Simulation summary

| Crystal | Space group | Method | Result |
|---|---|---|---|
| La4SbS3 | Pmmm, no. 47 | r²SCAN+rVV10 | states at the Fermi level per eV per atom of its element (La 5d) 0.74; states at the Fermi level per eV per atom of its element (La 4f) 0.17; states at the Fermi level per eV per atom of its element (Sb 5s) 0.003; states at the Fermi level per eV per atom of its element (Sb 5p) 0.12; states at the Fermi level per eV per atom of its element (S 3p) 0.057 |
| La3SbSe6 | Cmc21, no. 36 | r²SCAN+rVV10 | energy of formation -1.8 eV/atom |